Simulation summary

B3LYP-D4/C-PCM with no outer waters predicts that [Ce(C$_{3}$H$_{5}$O$_{3}$)(H$_{2}$O)$_{7}$]²⁺ in aqueous solution (tricapped trigonal prismatic, doublet, ligand bound by 1 alcohol OH and 1 carboxyl O, protonated at coordinated alcohol O; ligand, in any protonation state: L-lactate) has a O-H bond length of the most positive H of 0.971 Å, a zero-point energy of 652.2 kJ/mol and a coordination number of Ce of 9.
B3LYP-D4/C-PCM with no outer waters gives aqueous [Bi(C2H4NO2)(OH)(H2O)3]⁺ (pentagonal pyramidal, singlet, ligand bound by 1 amine N and 1 carboxyl O; ligand, in any protonation state: glycinate) a O-H bond length of the most positive H of 0.972 Å, a zero-point energy of 403.0 kJ/mol and a coordination number of Bi of 6.
B3LYP-D4/C-PCM with no outer waters predicts that aqueous [VO(H3SiO4)2(H2O)3]⁺ (distorted octahedral, singlet, ligand bound by 2 O, protonated at O ×6; ligand, in any protonation state: silicate) has a O-H bond length of the most positive H of 0.973 Å, a zero-point energy of 463.2 kJ/mol and a coordination number of V of 6.